Calculated properties

Task: estimate the HSE06 + Boltzmann transport with a constant mean free path result for Pt3Ge (No. 140) (r2SCAN structure) (remark: the same calculation in r2SCAN missed its lab check; the lattice has imaginary phonons at 295 K in one or more functionals).
Answer: apparent carrier density from the size of the mean Hall coefficient at 295 K 0.705 ×10²² cm⁻³ and Hall mobility at 295 K per nm of mean free path 1.19 cm²/(V s)

Task: estimate the HSE06 result for CaNiIn4 (No. 63) (r2SCAN structure, axes a < c < b).
Answer: ballistic conductance per area (across the (111) plane) 0.527 ×10¹⁵ S/m²

Task: estimate the PBEsol on r2SCAN geometries result for interstitial O (3.3 Å into the electrode from the electrode's outer plane; nearest its centre are O at 0.0 Å, Ta at 2.0 Å and Ta at 2.0 Å) in a stack of metal-insulator-metal stack (amorphous Al2O3, TaN(001) electrodes, O excess of 4.8 atoms/nm²) (remark: atoms' shifts narrowly missed their lab check; one small model of the interface; the stack has a lower, rebuilt form; includes a wider rearrangement of the stack).
Answer: initial-state N 1s binding-energy shift caused by the defect (one atom 3.6 Å from the defect's centre) 0.10 eV

Task: estimate the PBEsol result for off-center substitutional N at the Al site in RhAl (No. 221) (remark: not checked against measurements).
Answer: formation energy relative to that of N's most stable site (extreme Rh-rich limit, where a native defect costs no energy) 0.35 eV, formation energy relative to that of N's most stable site (extreme Al-rich limit, where a native defect costs no energy) 4.03 eV and formation energy relative to that of N's most stable site (chemical potentials midway between their two extremes) 2.19 eV

Task: estimate the r2SCAN+rVV10 result for a short-circuited metal-ferroelectric-metal capacitor of P4mm PbZr0.5Ti0.5O3(001) with SrO-terminated SrRuO3(001) as the metal (17 cation planes thick, ending in (Zr,Ti)O2, ordered alloy, cubic perovskite SrRuO3 strained to fit the film, abrupt single-domain model, at the interface that the polarization points toward) (remark: not checked against measurements).
Answer: areal density of contacts from the film's Ti to the electrode's Sr 12.6 per nm², shortest length of contacts from the film's Ti to the electrode's Sr 3.59 Å, mean length of contacts from the film's Ti to the electrode's Sr 3.59 Å, areal density of contacts from the film's Zr to the electrode's Sr 12.6 per nm², shortest length of contacts from the film's Zr to the electrode's Sr 3.64 Å and mean length of contacts from the film's Zr to the electrode's Sr 3.64 Å

Q: What does rev-vdW-DF2 give for GeCl4 on an otherwise clean Ir(111) surface (coverage 0.98 per nm², intact) (remark: partly dissociated, with a bond stretched by over 18%; at best metastable, as a reacted form is lower in r2SCAN+rVV10)?
A: The shortest bond from adsorbate Ge to surface Ir is 2.44 Å.

Task: estimate the TASK on r2SCAN+rVV10 geometries result for 2H-WSe2 (P63/mmc) with As on 2.08% of the Se sites (6.7×10²⁰ cm⁻³) (bulk layered crystal, periodic array of neutral dopants, at the undoped r2SCAN+rVV10 lattice, no spin-orbit coupling) (remark: not checked against measurements).
Answer: calculated band gap of the undoped host 1.395 eV

Task: estimate the transition-state theory on r2SCAN+rVV10 result for one Kr atom in reduced-density amorphous SiO2 (remark: not checked against measurements; the glass is a bond-switching model; uncertain by an order of magnitude or more; a real film may be far more permeable).
Answer: log10 of the permeability in mol/(m s Pa) (dilute gas, 200 °C, median over 5 cells) -15.6, log10 of the permeability in mol/(m s Pa) (dilute gas, 400 °C, median over 5 cells) -15.1 and log10 of the permeability in mol/(m s Pa) (dilute gas, 900 °C, median over 5 cells) -14.6